First-principles data

| crystal | symmetry | method | formation energy from the elements [eV per atom] | experimental value |
|---|---|---|---|---|
| monoclinic NbO2Br | P2_1/m | HSE06+D3 | -2.17 | - |
| NaLi5Sb2 | P4/mmm | DFT (r2SCAN) | -0.71 | - |
| HgTl3 | R-3m | r²SCAN+rVV10 | 0.01 | - |
| antifluorite Li2O | - | hybrid DFT (HSE06) | -1.89 | formation enthalpy -142.4 kcal/mol (fluorite type, 298 K) |
| tetragonal CuAlI4 | I-4 | r²SCAN+rVV10 | -0.58 | - |
| AgScIn2Br6 | Fm-3m | DFT (r2SCAN) | -1.13 | - |
| monoclinic CsGeClF2 | P2_1/m | r²SCAN+rVV10 | -2.31 | - |
| tetragonal BaLa2S4 | I-42d | r²SCAN+rVV10 | -2.52 | - |
| rock-salt MgS | - | r²SCAN+rVV10 | -1.70 | formation enthalpy -345.6 kJ/mol (cubic, 298 K) |
| cubic ordered TlBr0.5Cl0.5 | Fm-3m | r²SCAN+rVV10 | -1.08 | - |
| SrZn2Si2 | I4/mmm | DFT (r2SCAN) | -0.36 | - |
| trigonal ordered Ba0.5Sr1.5As | P-3m1 | DFT (r2SCAN) | -1.05 | - |